First-principles data

Task: estimate the PET-OMat-S (machine-learned potential) result for the (11-20) surface of InAlPSb (P3m1) (6.4 Å film).
Answer: surface energy 0.3 J/m2

Q: What does DFT-r2SCAN give for LiGaO2(001) (I4_1/amd) (6.4 Å film) (remark: doubtful: it includes the strain energy of another functional's geometry)?
A: The surface energy is 1.3 J/m2.